{"formula": "NbW3S8", "sg": "Imm2", "case": "-2% biaxial strain in the (010) plane", "xc": "DFT (LDA)", "calculated E_gap [eV]": 0.00}
{"formula": "ScHf2Nb", "sg": "#25", "xc": "PET-OMAD-S (machine-learned potential)", "E_f [eV per atom]": 0.09}
{"formula": "Cs2SeBr6 (cesium hexabromoselenate)", "sg": "#225", "case": "-0.5% biaxial strain parallel to (001)", "xc": "DFT-PBEsol", "strain energy Es [meV/atom]": 0.102, "average in-plane stress (tensile positive) [GPa]": -0.099}
{"formula": "GeSSe", "sg": "P3m1", "xc": "PBE+D3(BJ)", "E_f [eV per atom]": -0.25}
{"formula": "Ni (nickel)", "sg": "#225", "case": "+0.8% biaxial strain parallel to (111)", "xc": "DFT-PBE", "net spin moment [μB/atom]": 0.62, "lab value": "unstrained Ni (Fm-3m): saturation moment per atom = 0.606 μB (extrapolated to 0 K)"}
{"formula": "RbKNiO2", "sg": "C2/c", "xc": "PBE+U", "net spin moment [μB/atom]": 0.00}
{"formula": "Li2CuBr3", "sg": "#164", "xc": "DFT-PBEsol", "bulk elastic modulus [GPa]": 38}
{"formula": "MgZn7S8", "sg": "#6", "xc": "DFT-PBEsol", "reciprocal of the direction-averaged inverse hole effective mass [m_e]": 0.450}